r²SCAN+rVV10 predicts that C7H6ClNS [P-1] has a formation energy from the elements of -0.06 eV/atom.
DFT-r2SCAN predicts that PaH2Te [Pmmn, no. 59] has a formation energy from the elements of -0.76 eV/atom.
DFT-r2SCAN predicts that YMg3P3 [P63/mmc] has a formation energy from the elements of -1.07 eV/atom.
DFT-r2SCAN gives PuPaCd2O8 [Cmmm, no. 65] a formation energy from the elements of -2.42 eV/atom.
DFT-r2SCAN predicts that Sn4CuPd3La2 [P-4m2, no. 115] has a formation energy from the elements of -0.77 eV/atom.
DFT-r2SCAN gives RuNbTa [P3m1, no. 156] a formation energy from the elements of -0.35 eV/atom.
DFT-r2SCAN predicts that K2Na2Eu4Nb2O13 [C2/c] has a formation energy from the elements of -2.84 eV/atom.
DFT-r2SCAN predicts that Ni9Hf2As [P4/mmm, no. 123] has a formation energy from the elements of -0.35 eV/atom.
r²SCAN+rVV10 predicts that K2CuInCl6 [Fm-3m] has a formation energy from the elements of -1.63 eV/atom.
r²SCAN+rVV10 gives La3SbS5Cl2 [Cc] a formation energy from the elements of -2.14 eV/atom.
r²SCAN+rVV10 predicts that C10H12Br7Mo3S8 [P-1, no. 2] has a formation energy from the elements of -0.16 eV/atom.
DFT-r2SCAN gives TiCu2Tl2S4 [P4_2/mcm, no. 132] a formation energy from the elements of -0.83 eV/atom.
r²SCAN+rVV10 predicts that BSeF [C2/m, no. 12] has a formation energy from the elements of -1.36 eV/atom.
r²SCAN+rVV10 gives C9H14O2 [P2_1, no. 4] a formation energy from the elements of -0.26 eV/atom.
r²SCAN+U predicts that Np2RbBr11 [Ibam, no. 72] has a formation energy from the elements of -1.33 eV/atom.
DFT-r2SCAN predicts that Fe8V4La [I4/mmm, no. 139] has a formation energy from the elements of 0.02 eV/atom.
DFT-r2SCAN predicts that Pt4NbHf [C2/m, no. 12] has a formation energy from the elements of -0.94 eV/atom.
r²SCAN+rVV10 gives Cs2Na2PuS4 [C2/m] a formation energy from the elements of -1.53 eV/atom.
DFT-r2SCAN predicts that Cu7PdNi4 [P-1, no. 2] has a formation energy from the elements of 0.03 eV/atom.
DFT-r2SCAN predicts that LaK3Ge2O7 [P6_3/mmc, no. 194] has a formation energy from the elements of -2.30 eV/atom.
r²SCAN+U gives TiMnBi2O6 [R3, no. 146] a formation energy from the elements of -2.09 eV/atom.
DFT-r2SCAN predicts that MnW2VB4 [Pmm2, no. 25] has a formation energy from the elements of -0.55 eV/atom.
DFT-r2SCAN predicts that Al2Au2U [P4/nmm, no. 129] has a formation energy from the elements of -0.53 eV/atom.
r²SCAN+rVV10 predicts that SnTe2Se [Cmcm] has a formation energy from the elements of -0.17 eV/atom.
DFT-r2SCAN predicts that IrRuTaSc [F-43m, no. 216] has a formation energy from the elements of -0.70 eV/atom.
DFT-r2SCAN gives NpPtSb [F-43m] a formation energy from the elements of -1.08 eV/atom.
DFT-r2SCAN predicts that LaPtGa2Ge [I4mm] has a formation energy from the elements of -0.93 eV/atom.
DFT-r2SCAN predicts that Ga5RhLa2 [Cmcm, no. 63] has a formation energy from the elements of -0.70 eV/atom.
r²SCAN+U predicts that KMg2MoF8 [C2/m] has a formation energy from the elements of -3.30 eV/atom.
DFT-r2SCAN gives Ca2Na3TeO6 [C2/m, no. 12] a formation energy from the elements of -2.10 eV/atom.
r²SCAN+rVV10 gives C4H6N2O3 [P212121] a formation energy from the elements of -0.29 eV/atom.
DFT-r2SCAN predicts that Sc4AsS3 [Cmmm, no. 65] has a formation energy from the elements of -1.99 eV/atom.